DFT results

Formula & Symmetry & System & Functional & Remark & Formation energy E$_f$ [eV] \\
\hline
AuBaGe & P6$_3$/mmc & Vac$_\text{Ge}^{×}$ center, 24-atom host supercell, chemical potentials taken from the elemental phases & MACE-MPA-0 (machine-learned potential) & - & 0.85 \\
AsIn$_7$N$_6$ & P1 & Vac$_\text{N}^{×}$ center (site 3 of 6), 28-atom host supercell, chemical potentials taken from the elemental phases & HSE06 & doubtful: it includes the strain energy of another functional's geometry & 1.47 \\
Ir$_5$Ti$_6$W & Cmmm & Vac$_\text{Ir}^{×}$ center (site 2 of 3), 36-atom host supercell, chemical potentials taken from the elemental phases & LDA & doubtful: it includes the strain energy of another functional's geometry & 2.92 \\
N$_7$Sc$_6$Y & Immm & Vac$_\text{Sc}^{×}$ center (site 2 of 3), 28-atom host supercell, chemical potentials taken from the elemental phases & PET-OMat-S+D3(BJ) (machine-learned potential) & - & 9.93 \\
La2Ir2Cu & C2/m & neutral Cu vacancy, 30-atom cell, from the pure elements & HSE06 & doubtful: it includes the strain energy of another functional's geometry & 1.13 \\
CuGaMg$_3$PdY$_3$ & P3 & Ga$_\text{Mg}^{×}$ center, 27-atom host supercell, chemical potentials taken from the elemental phases & MACE-MPA-0 (machine-learned potential) & - & -0.70 \\
AlSCl & P21/m & neutral S-on-Cl antisite, 48-atom cell, from the pure elements & PET-OMat-S+D3(BJ) (machine-learned potential) & - & 2.95 \\
ZnVAlO4 & Imma & neutral V-on-Al antisite, 28-atom cell, from the pure elements & r2SCAN & - & 1.49 \\
Si$_{15}$Sn & Cm & Sn$_\text{Si}^{×}$ center (site 4 of 15), 48-atom simulation cell, Sn-rich chemical potentials & TM & doubtful: it includes the strain energy of another functional's geometry & 0.41 \\
LaY$_{14}$Zr & P4/mmm & Vac$_\text{Y}^{×}$ center (site 5 of 5), 32-atom host supercell, chemical potentials taken from the elemental phases & HSE06 & doubtful: it includes the strain energy of another functional's geometry & 1.61 \\
La$_6$SSn$_2$Te$_3$ & P$\bar{1}$ & H$_\text{i}^{×}$ center, 36-atom host supercell, chemical potentials taken from the elemental phases & LDA & doubtful: it includes the strain energy of another functional's geometry & -0.42 \\
LaPdAgSn2 & P4/nmm & neutral H interstitial, 30-atom cell, from the pure elements & HSE06 & doubtful: it includes the strain energy of another functional's geometry & 0.38 \\
GaMn$_2$W & Fm$\bar{3}$m & Vac$_\text{Mn}^{×}$ center, 32-atom host supercell, chemical potentials taken from the elemental phases & PET-OMat-S (machine-learned potential) & - & 1.47 \\
Rh7Ni & Fm-3m & neutral Ni vacancy, 32-atom cell, Ni-rich & AM05 & doubtful: it includes the strain energy of another functional's geometry & 2.03 \\
Mo$_4$TaW$_2$ & I4mm & Ta$_\text{W}^{×}$ center (8-fold site), 35-atom host supercell, chemical potentials taken from the elemental phases & BEEF-vdW & doubtful: it includes the strain energy of another functional's geometry & -0.44 \\
GaHfMn$_4$ & F$\bar{4}$3m & C$_\text{i}^{×}$ center, 24-atom host supercell, chemical potentials taken from the elemental phases & r2SCAN & doubtful: the cell may not be fully relaxed & -0.11 \\